We ran MACE-MPA-0+D3(BJ) (machine-learned potential) on AgAuAlAsS4 [P1, No. 1] and found that its Debye temperature from elastic constants is 195.7 K.
When LiRhS2 [R-3m, No. 166] is calculated with PBEsol, the Debye temperature from elastic constants is 352.5 K.
We ran PBEsol on Nb2Re3 [C2/m] and found that its Debye temperature from elastic constants is 381.4 K.
We ran r2SCAN on CaSc2ZrO6 [R-3, No. 148] and found that its Debye temperature from elastic constants is 613.5 K.
When TaZr2 [P6/mmm] is calculated with SOGGA, the Debye temperature from elastic constants is 247.7 K.
We ran PBEsol on Ga2In2TeS3Se2 [P1] and found that its Debye temperature from elastic constants is 203.4 K.
We ran PBEsol on Cs2RbKCl4 [P2/m] and found that its Debye temperature from elastic constants is 159.3 K.
We ran PET-OMat-S (machine-learned potential) on Sn2Si2CGe3 [Pmm2, No. 25] and found that its Debye temperature from elastic constants is 312.4 K.
When YZn3N3 [P63/mmc] is calculated with PBEsol, the Debye temperature from elastic constants is 533.2 K.
We ran GAM on Rb2AuF [R-3m, No. 166] and found that its Debye temperature from elastic constants is 127.7 K.
When Hg4ZnSTe4 [Cm] is calculated with MACE-MPA-0 (machine-learned potential), the Debye temperature from elastic constants is 149.7 K.
We ran PBEsol on Lu2SnSe [R-3m, No. 166] and found that its Debye temperature from elastic constants is 187.1 K.
We ran PBEsol on Cd2SnS4 [I-42m, No. 121] and found that its Debye temperature from elastic constants is 195.5 K.
We ran PET-MAD-S 1.6 (machine-learned potential) on Ba4AsSbBr2 [P2/m, No. 10] and found that its Debye temperature from elastic constants is 171.8 K.
When MgZr3N [Pmmm, No. 47] is calculated with PBEsol, the Debye temperature from elastic constants is 331.4 K.
When NiAuAl2 [R3m] is calculated with PBEsol, the Debye temperature from elastic constants is 288.7 K.
We ran PBEsol on Sc4GaN5 [I4/m, No. 87] and found that its Debye temperature from elastic constants is 803.0 K.
We ran LDA on Zn4SSe2Te [I-42m, No. 121] and found that its Debye temperature from elastic constants is 285.1 K.
When Hf2V2CN2 [Imm2, No. 44] is calculated with PBEsol, the Debye temperature from elastic constants is 524.0 K.
When In5GaSb6 [C222, No. 21] is calculated with PBEsol, the Debye temperature from elastic constants is 200.5 K.
When Rb3KTe2 [P-4m2, No. 115] is calculated with PBEsol, the Debye temperature from elastic constants is 124.7 K.
When SrPb2Se3 [P-3m1, No. 164] is calculated with PBEsol, the Debye temperature from elastic constants is 215.8 K.
When Sr4Ir2Pt2CN3 [Fmmm, No. 69] is calculated with MACE-MPA-0 (machine-learned potential), the Debye temperature from elastic constants is 250.8 K.
We ran PBEsol on Sn5SeTe4 [C2/m, No. 12] and found that its Debye temperature from elastic constants is 229.4 K.